Within RPBE-D3//r2SCAN+rVV10, HNEtMe adsorbed on a free monolayer of MoS2 (non-dissociative adsorption, θ = 0.72 nm⁻²) (remark: not checked against measurements) is found to have an electronic adsorption energy ΔE_ads, exothermic negative of -0.42 eV.
Within CCSD(T)//PBE0-D3(BJ), the gas-phase reaction YBr2 → YBr + Br (remark: not checked against measurements) is found to have a BDE at 298 K of 404.5 kJ mol⁻¹.
Within rev-vdW-DF2, the reaction HCOOH* → HCO* + OH* on Ru(0001) precovered with 1.3 PhEt per nm² (1.59 nm² cell, PhEt: ethylbenzene) (remark: this method missed its lab check on clean surfaces' barriers; the clean surface's cell may differ in width) is found to have a ΔΔE_TS (covered − clean, each vs. gas phase) of 0.02 eV.
Mg at the Al Σ3 (112)[1-10] symmetric tilt GB (fcc) (one Al atom replaced by solute per 0.78 nm² of GB, 3.1 Å from the boundary plane) was studied in r2SCAN meta-GGA (remark: this method missed its lab check), where its segregation energy relative to a substitutional site in bulk Al (negative = favorable segregation) equals -0.03 eV.
The reaction N-MoCl4* + NH3 → N-MoCl3(NH2)* + HCl (co-reactant's ligand exchange; following N-H* + MoCl5 → N-MoCl4* + HCl; the grafted Mo is bonded to one N of the surface; one surface proton has also moved) on β-Si3N4 (0001) surface with NH2 and NH densities of 6.0 and 6.0 nm⁻², respectively (1.50 nm² slab cell) was studied in ωB97M-V//r2SCAN+rVV10 (remark: r2SCAN+rVV10 missed its lab check on barriers), where its activation barrier from the adsorbed state equals 1.38 eV and its ETS − E(separated reactants) equals 0.47 eV.
the first intermediate in the aqueous cleavage of the Si-N bond of SiF3-N(SiH3)2 (a cluster model of silicon nitride) by HF with H3PO4 (3 further explicit waters, etchant at 1 mol/L, its parts already together, associative path; at this point: adduct) was studied in ωB97M-V/SMD//B3LYP-D4, where its Si-N Wiberg bond order (bond to the leaving group) equals 0.75, its intrinsic atomic orbital (IAO) charge on the Si center equals 1.99 e and its IAO partial charge of the leaving nitrogen atom equals -1.33 e.
Within rev-vdW-DF2, Cu_Sn in free-standing monolayer 1T-SnS2 (remark: not checked against measurements) is found to have a formation energy when neutral (from fcc Cu and α-Sn) of 2.39 eV.
Within PBEsol on r2SCAN+rVV10 geometries, a slab model of the orthorhombic Pca21 HfO2 (001) surface (free-standing, 8 cation layers) (polar along c, each face carrying 2 H2O per 26 Å² cell, with 1 H⁺ fewer on the positive face and 1 more on the negative face) (remark: not checked against measurements) is found to have a surface energy per unit area (mean of both faces, relative to the crystal and free H2O at 0 K) of -0.29 J/m², an energy with respect to the bulk monoclinic (P21/c) phase and isolated H2O at 0 K of 0.4 meV per cation and a bulk energy difference ΔE, parent phase minus monoclinic (P21/c) phase of 60.0 meV per cation.
the aqueous equilibrium [Au(H2O)2]⁺ + S2O3²⁻ ⇌ [Au(S2O3)(H2O)]⁻ + H2O (ligand, in any protonation state: thiosulfate) was studied in PBE0-D3(BJ)/SMD//B3LYP-D4 with no outer waters (remark: the same calculation in ωB97M-V/SMD missed its lab check; the method's mean absolute error on like measurements is 8.8 log units), where its log10 of the stability constant at 25 °C equals 28.4.
Within scalar-relativistic LDA, an isolated neutral Co–Co atom pair (lowest-lying state found, central collision (b = 0), energy in the centre-of-mass frame) (remark: not checked against measurements) is found to have a distance of closest approach at 1000 eV of 0.519 Å and a distance of closest approach at 3000 eV of 0.3688 Å.
Within DFT-LDA, P42/nmc-phase Hf0.5Zr0.5O2 whose cation sites are 6.25% La and whose O sites are 1.56% vacant, the vacancies compensating the dopant (stress-free, Hf15Zr15La2O63 SQS supercell, one configuration) (remark: not checked against measurements) is found to have an ε∞ (mean) of 5.36.
Within HSE06 on r2SCAN geometries, a Zn atom (neighbours O at 1.89, 1.98, 1.99 and 2.04 Å; nearest metal Zn at 2.90 Å; 3.47 Å from the defect) at interstitial H (charge 0; as H on metal; nearest metals Zn at 1.7 Å, Zn at 1.8 Å, Zn at 3.1 Å, Zn at 3.3 Å and Ga at 3.3 Å) in amorphous Ga-Zn-O with Ga:Zn = 1:5 (remark: a learned potential made the glass; the structure isn't a minimum in HSE06; this form is never the stable one in HSE06) is found to have a Ns↑ − Ns↓ in the atom's PAW sphere of -0.002 electrons, a p-orbital spin population in the atom's PAW sphere of -0.002 electrons and a local d spin magnetization in the PAW sphere of 0.008 electrons.
Al/Ni-terminated NiAl(110) with adsorbed Al(C2H5)Cl2 was studied in RPBE//rev-vdW-DF2 (remark: the same calculation in rev-vdW-DF2 missed its lab check), where its adsorbate binding energy (negative = attractive) equals -0.59 eV and its formation energy relative to Al(s), CH4(g), HCl(g) and H2(g) equals -1.09 eV.
Within r2SCAN+rVV10//rev-vdW-DF2, the dissociation of SiH3Br* into SiH3* and Br* on Si-terminated hexagonal MoSi2(10-11) (remark: not checked against measurements; the surface itself rearranges) is found to have a reaction energy E_rxn, non-interacting separate adsorbates of -1.35 eV.
gaseous GaMe2Br⁺ (doublet, cation of: bromodimethylgallium) was studied in ωB97X-D3(BJ), where its q_Hirshfeld(Ga) equals 0.64 e, its least positive Hirshfeld charge on one methyl ligand equals 0.08 e, its maximum Hirshfeld charge on a single methyl ligand equals 0.27 e, its q_Hirshfeld(Br) equals 0.01 e, its Hirshfeld spin density on Ga equals 0.13 and its Hirshfeld spin population per methyl ligand (minimum value) equals 0.10.
Within r2SCAN+rVV10//rev-vdW-DF2, Al/Co-terminated CoAl(110) with adsorbed HF (remark: the same calculation in rev-vdW-DF2 missed its lab check on binding energies; the slab's lower magnetic state isn't used) is found to have a ΔG of adsorption at 200 °C and a pressure of 10 Pa, harmonic adsorbate model of 0.67 eV, a ΔG of adsorption at 300 °C and a pressure of 10 Pa, harmonic adsorbate model of 0.85 eV and a ΔG of adsorption at 400 °C and a pressure of 10 Pa, harmonic adsorbate model of 1.04 eV.
An F atom (in F5W; bonded to W) of the adsorbed product of the step WF6 → WF5* + F* on adsorbate-free W(110) (θ = 0.88 nm⁻²) was studied in r2SCAN ΔSCF on r2SCAN+rVV10 geometries (remark: not checked against measurements; the product may have lower forms), where its BE(F 1s) + Φ(adsorbate-free surface) − BE(F 1s, F bonded to W in WF6 gas) equals -5.45 eV, its F 1s initial-state shift vs. W-bound F in WF6(g), adsorbate-free surface work function added equals -3.02 eV and its final-state contribution to the F 1s core-level shift relative to F bonded to W in gas-phase WF6, with the work function of the adsorbate-free surface added equals -2.43 eV.
Within ωB97M-V//r2SCAN+rVV10, (3-dimethylaminopropyl)dimethylindium adsorbed on fluorinated bixbyite In2O3(111), with 10.1 F per nm² (non-dissociative adsorption, θ = 0.56 nm⁻²) (remark: not checked against measurements; partly dissociated, with a bond stretched by over 18%; one of several forms of this termination; a bond of the surface opens) is found to have an electronic adsorption energy ΔE_ads, exothermic negative of -2.43 eV.
The point defect Ni(Si) in 4H-SiC (4H polytype, charge 0, spin 1, on the hexagonal site of Si, about Cs symmetry, nucleus: Ni with 4 C at 1.95 to 1.97 Å, part of the defect and with the most spin) was studied in PBEsol on HSE06 geometries, where its spin-up minus spin-down electron count in the atom's Voronoi cell equals 0.890 electrons.
Within r2SCAN on r2SCAN+rVV10 geometries, a C atom (bonded to 3 H and Al; one of 2 alike) of intact adsorbed AlMe2Cl on TiN(111), with a full layer of O in the places of the next N, and H on one O in three (coverage 1.08 per nm²) (remark: an idealized termination; the hole is probably overscreened in this small cell) is found to have a Bader atomic charge q(C) in the core-hole final state, hole charge counted of -1.36 e and a core-hole-induced increase in the adsorbate's Bader electron count (overestimates CT) of 0.20.
Within optB88-vdW on rev-vdW-DF2 geometries, an ordered monolayer of the amine C8H19N (R-NH2 → RNH2*, R = octyl) on bare Co(0001) substrate (3.81 molecules/nm², 1 per cell) (remark: not checked against measurements; noisy by about 0.05 eV) is found to have a bare-substrate work function of 5.23 eV.
Within rev-vdW-DF2, the elementary step CO_ads → C_ads + O_ads at the Al-terminated Al3Ta(110) surface is found to have a r(C···O) of the scissile bond in the transition structure of 1.84 Å, a magnitude of the imaginary frequency at the transition state in the rigid-slab approximation of 431 cm⁻¹, a net QTAIM charge on the adsorbate in the transition state of -3.12 e and a ZPE(TS) − ZPE(reactant state) of -0.06 eV.
Within r2SCAN on PBEsol geometries, chlorine interstitial at a 71° mixed dislocation with Burgers vector b = 1/2⟨111⟩ in Mo (Im-3m, #229) (slip vector 1/2⟨111⟩ on (110), line sense along ⟨111⟩, one defect per 8.1 Å of dislocation length) (remark: this method missed its lab check in other metals) is found to have a segregation energy to the dislocation, sign chosen so that positive means attraction of 5.00 eV.
gaseous Si(NMe2)3 (name: tris(dimethylamido)silicon) was studied in ωB97M-V//ωB97X-D3(BJ), where its r_rms of the orbital vacated on vertical ionisation equals 1.9 Å.
The reaction OH* + EtOH → OEt* + H2O (EtOH = ethanol) on amorphous TiO2 with 4.1 OH per 100 Å² of surface (lateral cell area: 1.46 nm²) was studied in r2SCAN+rVV10 (remark: this method missed its lab check on barriers; a lower path may exist; one patch of a glass that a learned potential made; the saddle may be that of another motion), where its Ea from the adsorbed state equals 0.64 eV and its energy of the transition state with respect to the separated reactants equals -0.60 eV.
Within B2GP-PLYP-D3(BJ)//ωB97X-D3(BJ), cleavage of the ZrI–O bond in gas-phase ZrOI (remark: not checked against measurements; a ground state's spin is unsure) is found to have a ΔE_diss(0 K) of 8.03 eV.
Within HSE06 on r2SCAN geometries, the F-43m phase of InAs with Se-for-As substitution at 6.25% of the As positions (doping level 1.1×10²¹ cm⁻³) (periodically repeated neutral impurity, at the pure host's r2SCAN+rVV10 lattice constants, SOC not included) (remark: not checked against measurements; the sampled k-points may miss some valleys) is found to have a Fermi level position with respect to the conduction band edge (EF − Ec) of 1.508 eV.
gas-phase silyl group transfer between TaI5 and SiH4 producing Ta(SiH3)I4 and HI was studied in transition-state theory with Eckart tunneling on PBE0-D3(BJ)//ωB97X-D3(BJ) (remark: not checked against measurements), where its base-10 logarithm of the limiting high-pressure rate constant k∞ in cm³ molecule⁻¹ s⁻¹ at 100 °C equals -26.7, its base-10 logarithm of the limiting high-pressure rate constant k∞ in cm³ molecule⁻¹ s⁻¹ at 200 °C equals -23.9, its base-10 logarithm of the limiting high-pressure rate constant k∞ in cm³ molecule⁻¹ s⁻¹ at 300 °C equals -21.9 and its base-10 logarithm of the limiting high-pressure rate constant k∞ in cm³ molecule⁻¹ s⁻¹ at 400 °C equals -20.6.
The point defect P(Al) in α-Al2O3 (R-3c, #167) (M_tot = 0 μ_B at q = 0, M_tot = 1 μ_B at q = -1) was studied in HSE06 + one-dimensional multiphonon theory (remark: from an extrapolated curve; such values missed their lab check badly, and real capture can be far faster), where its direct nonradiative multiphonon electron capture cross section at T = 300 K, initial charge state 0 equals 4.6e-18 cm², its direct nonradiative multiphonon electron capture cross section at T = 150 K, initial charge state 0 equals 8.5e-19 cm², its direct nonradiative multiphonon electron capture cross section at T = 450 K, initial charge state 0 equals 1.7e-17 cm², its electron capture coefficient Cn at 300 K by direct multiphonon capture, initial charge state 0 equals 8.6e-11 cm³/s and its Ea of the electron capture cross section around 300 K, defect initially in charge state 0 equals 0.09 eV.
the second transition state in the aqueous cleavage of the Si-O bond of Si(NH2)(OH)2-OSiH3 (a cluster model of silicon oxynitride) by HF (3 further explicit waters, etchant at 1 mol/L, associative path; at this point: Si-O forms) was studied in B3LYP-D4/C-PCM, where its length of the Si–O bond to the leaving group equals 1.713 Å, its imaginary frequency (absolute value) equals 55 cm⁻¹, its incipient Si–O bond length equals 3.065 Å and its angle between the forming bond and the leaving-group bond equals 81 °.
Within harmonic transition-state theory on optB88-vdW//rev-vdW-DF2, CHNH2* → NH2* + CH* on Si-terminated RhSi(011) (MnP-type, b < a < c) (remark: the same calculation in rev-vdW-DF2 missed its lab check on barriers) is found to have a log₁₀ of the forward rate constant kf (s⁻¹) at 200 °C of 3.6, a log₁₀ of the forward rate constant kf (s⁻¹) at 300 °C of 5.1, a log₁₀ of the forward rate constant kf (s⁻¹) at 400 °C of 6.2 and a log₁₀(k_−1/s⁻¹), reverse step, per site with θ = 1 for each reacting adsorbate, T = 300 °C of 3.9.
a regular Al-O bond near the interface of Al2O3 on Al0.25Ga0.75N(0001) (1.6 Å into the amorphous Al2O3 from interface 1, the Ga face, (0001), of Al0.25Ga0.75N against Al2O3, total charge 0, reaction: among the atoms of Al-O + H2O, a step that breaks Ga-O, O-Al, O-Al, Al-O and O-H and forms Ga-O, Al-O, O-H, O-Al, Al-O, Al-O and Al-O) was studied in HISS + transition-state theory with a kT/h prefactor (remark: one path at one site in one model; a more direct path may be much lower; not checked against measurements), where its order of magnitude, log10(k/s⁻¹), of the forward rate with zero-point vibrational energy correction at 125 °C equals 5.4, its order of magnitude, log10(k/s⁻¹), of the forward rate with zero-point vibrational energy correction at 400 °C equals 8.7, its log10 kr (s⁻¹, ZPE-corrected, T = 125 °C) equals -2.4 and its log10 kr (s⁻¹, ZPE-corrected, T = 400 °C) equals 4.1.